First-principles data

Formula  Case  Theory  Remark  Result
substitutional Cu at a site 1.2 Å below the Rh(110) surface  -  RPBE on rescaled rev-vdW-DF2 geometries  the same calculation in rev-vdW-DF2 missed its lab check on pure metals  substitution energy (Cu taken from solid Cu, Rh returned to solid Rh) 0.18 eV; segregation energy (from the like site 5.2 Å deep, negative if this site is favored) -0.07 eV
one In-for-Si substitution 4.5 Å deep in CoSi2(111) with Si termination  -  r2SCAN+rVV10 on rescaled rev-vdW-DF2 geometries  the same calculation in rev-vdW-DF2 missed its lab check on pure metals; the thin clean slab is slightly more stable with its upper planes slid  substitution energy (In taken from gaseous InH3 minus 3/2 H2, Si returned to solid Si) 0.09 eV; segregation energy (from the like site 6.1 Å deep, negative if this site is favored) 0.00 eV
I_Ru defect 4.3 Å beneath the Al-terminated (100) surface of RuAl  -  rev-vdW-DF2  this method missed its lab check on pure metals  substitution energy (I taken from gaseous HI minus ½ H2, Ru returned to solid Ru) 3.66 eV
substitutional Al at a site 0.7 Å below the Mo(111) surface  -  rev-vdW-DF2  this method missed its lab check on pure metals  substitution energy (Al taken from solid Al, Mo returned to solid Mo) -0.71 eV; segregation energy (from the like site 5.2 Å deep, negative if this site is favored) -0.63 eV
Cu in place of one Ru atom 2.3 Å below the stepped Ru(10-15) surface  -  r2SCAN+rVV10 on rescaled rev-vdW-DF2 geometries  the same calculation in rev-vdW-DF2 missed its lab check on pure metals  substitution energy (Cu taken from solid Cu, Ru returned to solid Ru) 0.71 eV; segregation energy (from the like site 3.9 Å deep, negative if this site is favored) -0.12 eV
one arsenic atom incorporated in delta-phase Ni2Si at the silicon lattice site 3.1 Å below the (100) surface terminated by nickel  unit cell with b < a < c  rev-vdW-DF2  this method missed its lab check on pure metals; the clean slab may be magnetic; run without spin, though it may be magnetic  substitution energy (As taken from gaseous AsH3 minus 3/2 H2, Si returned to solid Si) 0.21 eV
Zn in place of one Si atom 0.3 Å below the Ni/Si-terminated NiSi(111) surface  axes b < a < c  BEEF-vdW on rescaled rev-vdW-DF2 geometries  the same calculation in rev-vdW-DF2 missed its lab check on pure metals  substitution energy (Zn taken from solid Zn, Si returned to solid Si) 0.16 eV; segregation energy (from the like site 4.9 Å deep, negative if this site is favored) -0.43 eV
Mg in place of one Ti atom 4.7 Å below the Si-terminated C54-TiSi2(111) surface  axes a < b < c  BEEF-vdW on rescaled rev-vdW-DF2 geometries  the same calculation in rev-vdW-DF2 missed its lab check on pure metals; the clean surface is partly reconstructed  substitution energy (Mg taken from solid Mg, Ti returned to solid Ti) 2.85 eV